AM05 gives a neutral missing zinc atom in N2TiZn [I-42d, tetragonal] (calculated in a cell of 40 atoms) a total magnetization of the cell of 1.996 μB and a largest single-site spin moment (m_max) of 0.276 μB.

r2SCAN gives a titanium dopant on a cadmium site in stannite CdCu2S4Sn [I-42m, tetragonal] (1/4 substitution) (remark: doubtful: the moment doesn't fit the electron count, so bands are partly filled on this k-mesh) a total magnetization of the cell of 0.654 μB and a largest single-site spin moment (m_max) of 0.369 μB.

HSE06 gives a neutral lead antisite on the sulfur site (next to 3 Bi and 3 Pb) in Bi2Pb2Po2S3 [P-3m1, trigonal] (calculated in a cell of 36 atoms) a total magnetization of the cell of 2 μB and a largest single-site spin moment (m_max) of 0.283 μB.

PBEsol predicts that a strontium dopant on a gadolinium site in pyrochlore Gd2O7Sn2 (1/8 substitution) has a total magnetization of the cell of 48 μB and a largest single-site spin moment (m_max) of 6.847 μB.

rVV10 gives Bi substituting for S (site 4 of 4) in Ta2WVS8 [P-6m2] (1 in 24) (remark: doubtful) a total magnetization of the cell of 3.639 μB.

optB88-vdW predicts that a gallium dopant on a germanium site in GeMnO3 [C2/c, monoclinic] (1/8 substitution) (remark: not the ground state) has a total magnetization of the cell of 39 μB and a largest single-site spin moment (m_max) of 4.530 μB.

SCAN+rVV10 gives Tl substituting for Zn in ZnN6 [C2] (1 in 4) a total magnetization of the cell of 0.999 μB and a largest single-site spin moment (m_max) of 0.235 μB.

r2SCAN+rVV10 gives a copper dopant on a boron site in BMg3N3 [P4/mmm, tetragonal] (1/8 substitution) a total magnetization of the cell of 2 μB and a largest single-site spin moment (m_max) of 0.218 μB.

r2SCAN gives a manganese dopant on a palladium site in PdSiZr [Pnma, orthorhombic] (1/8 substitution) a total magnetization of the cell of 3.053 μB and a largest single-site spin moment (m_max) of 3.366 μB.

HSE06 predicts that an indium dopant on an iridium site in IrNi7 [Fm-3m, cubic] (1/4 substitution) (remark: doubtful) has a total magnetization of the cell of 27.92 μB.

rVV10 predicts that a neutral missing aluminum atom in AlCrSe3 [Cmc21, orthorhombic] (calculated in a cell of 30 atoms) has a total magnetization of the cell of 15 μB and a largest single-site spin moment (m_max) of 2.918 μB.

HSE06 gives a hydrogen dopant on an oxygen site (site 1 of 4) in La3O6Sc [Cmc21, orthorhombic] (1/24 substitution) a total magnetization of the cell of 1 μB and a largest single-site spin moment (m_max) of 0.139 μB.

MVS gives a magnesium dopant on a germanium site in β-Ge3N4 (1/12 substitution) a total magnetization of the cell of 1.997 μB and a largest single-site spin moment (m_max) of 0.504 μB.

LMBJ gives a neutral missing boron atom in AlBN2 [P-4m2, tetragonal] (calculated in a cell of 32 atoms) (remark: doubtful: the cell, or its vacuum, may be too small for this result) a total magnetization of the cell of 1 μB and a largest single-site spin moment (m_max) of 0.390 μB.

LMBJ predicts that an antimony dopant on a selenium site in Cd5MgS5Se [P3m1, trigonal] (1/4 substitution) (remark: doubtful: the moment doesn't fit the electron count, so bands are partly filled on this k-mesh) has a total magnetization of the cell of 0.778 μB and a largest single-site spin moment (m_max) of 0.227 μB.

PBEsol predicts that a thallium dopant on a mercury site in Cs2HgK2Sb2 [R-3m, rhombohedral] (1/4 substitution) has a total magnetization of the cell of 0.926 μB and a largest single-site spin moment (m_max) of 0.058 μB.

TASK predicts that a calcium dopant on a tin site in rhombohedral CdO3Sn (1/8 substitution) has a total magnetization of the cell of 2 μB and a largest single-site spin moment (m_max) of 0.177 μB.

EV93 predicts that a silver dopant on a zinc site in wurtzite SeZn (1/18 substitution) (remark: doubtful) has a total magnetization of the cell of 0.250 μB and a largest single-site spin moment (m_max) of 0.039 μB.

r2SCAN+rVV10 gives a neutral missing cesium atom in CsRbS2 [Imm2, orthorhombic] (calculated in a cell of 32 atoms) (remark: doubtful: the moment doesn't fit the electron count, so bands are partly filled on this k-mesh) a total magnetization of the cell of 0.840 μB and a largest single-site spin moment (m_max) of 0.081 μB.

PBEsol gives a phosphorus dopant on an oxygen site in gamma-GeMg2O4 (1/32 substitution) a total magnetization of the cell of 1 μB and a largest single-site spin moment (m_max) of 0.370 μB.

r2SCAN+D3(BJ) gives a neutral missing gallium atom (site 2 of 2) in Ga2Ge3N8Zn3 [P-4, tetragonal] (calculated in a cell of 32 atoms) a total magnetization of the cell of 2.979 μB and a largest single-site spin moment (m_max) of 0.447 μB.

LDA predicts that an antimony dopant on a tellurium site (next to 3 Hg and 1 Zn) in Hg2S3TeZn2 [Pm, monoclinic] (1/4 substitution) (remark: doubtful) has a total magnetization of the cell of 0.156 μB and a largest single-site spin moment (m_max) of 0.056 μB.

PBEsol+SOC gives a phosphorus dopant on a sulfur site (site 1 of 7) in Hf2S7SeZr2 [P3m1, trigonal] (1/28 substitution) (remark: doubtful: the moment doesn't fit the electron count, so bands are partly filled on this k-mesh) a total magnetization of the cell of 0.527 μB, a largest single-site spin moment (m_max) of 0.061 μB and a highest atom-resolved orbital moment mL in absolute value of 0.003 μB.

r2SCAN gives a neutral hydrogen self-interstitial in HRbS [Cmcm, orthorhombic] (calculated in a cell of 24 atoms) a total magnetization of the cell of 1 μB and a largest single-site spin moment (m_max) of 0.478 μB.